Computed values

[BEEF-vdW on rescaled rev-vdW-DF2 geometries] Sn in place of one Ti atom 4.7 Å below the Si-terminated C54-TiSi2(111) surface, axes a < b < c (remark: the same calculation in rev-vdW-DF2 missed its lab check on pure metals; the clean surface is partly reconstructed): E_f(Sn_Ti) with μ_Sn from solid α-Sn and μ_Ti from solid Ti = 4.74 eV
[BEEF-vdW on rescaled rev-vdW-DF2 geometries] substitutional Ag at the Si site 2.6 Å below the Si-terminated (011) surface of MnP-type RhSi, indices refer to a cell with b < a < c (remark: the same calculation in rev-vdW-DF2 missed its lab check on pure metals): energy to replace one silicon atom with silver using the elemental solids as reservoirs = 3.22 eV, energy of the impurity at this site relative to the same kind of site 4.2 Å deep (negative means more stable here) = -0.20 eV
[r2SCAN+rVV10 on rescaled rev-vdW-DF2 geometries] N in place of one Mo atom 1.2 Å below the Si-terminated hexagonal MoSi2(10-11) surface, N relaxes off the site (remark: the same calculation in rev-vdW-DF2 missed its lab check on pure metals): ΔE_sub (N from NH3(g) − 3/2 H2(g), Mo to Mo(s)) = 1.83 eV, energy of the impurity at this site relative to the same kind of site 4.6 Å deep (negative means more stable here) = -2.89 eV
[rev-vdW-DF2] Ge in place of one W atom 3.1 Å below the Si-terminated tetragonal WSi2(112) surface (remark: this method missed its lab check on pure metals; metastable, as a structure with a displaced host atom lies lower): energy to replace one tungsten atom with germanium using the elemental solids as reservoirs = 3.23 eV, energy of the impurity at this site relative to the same kind of site 5.1 Å deep (negative means more stable here) = -0.68 eV